DFT results

## CsGaH4 (Pnma)
r²SCAN+rVV10+SOC results
remark: doubtful: it includes the strain energy of another functional's geometry
formation energy: -0.28 eV/atom

## mullite-type Bi₂Fe₄O₉
PBEsol results
remark: not the ground state; doubtful
formation energy: -1.22 eV/atom

## Rb2CdZn2O4 (C2/m)
HSE06 results
formation energy: -1.28 eV/atom

## pyrite PdN₂
vdW-DF-C09 results
remark: doubtful: it includes the strain energy of another functional's geometry
formation energy: 0.05 eV/atom

## FeCo3Ni3 (R3m)
optPBE-vdW results
remark: doubtful: it includes the strain energy of another functional's geometry
formation energy: 0.04 eV/atom

## RhPt₂Ge₄ (C2/m, #12)
WC results
remark: doubtful: it includes the strain energy of another functional's geometry
formation energy: -0.39 eV/atom

## Hf₄Zr₃Ti₃Cu₂ (R3̄m, #166)
WC results
remark: doubtful: it includes the strain energy of another functional's geometry
formation energy: 0.09 eV/atom

## Ni2B (Pnma)
LDA results
remark: doubtful: it includes the strain energy of another functional's geometry
formation energy: -0.33 eV/atom
experiment: Ni2B (tetragonal, I4/mcm): formation enthalpy = -63.8 kJ/mol (298 K)

## LiAlS₂ (I4̄2d, #122)
HSE06 results
formation energy: -1.41 eV/atom

## B₅N₄As (Imm2, #44)
HSE06 results
formation energy: -0.55 eV/atom

## Ag₄Sn (I4/m, #87)
r²SCAN+D3(BJ)+SOC results
remark: doubtful: it includes the strain energy of another functional's geometry
formation energy: 0.02 eV/atom

## Nb3Ir4Zn (P4/mmm)
PET-OMat-S (machine-learned potential) results
formation energy: -0.45 eV/atom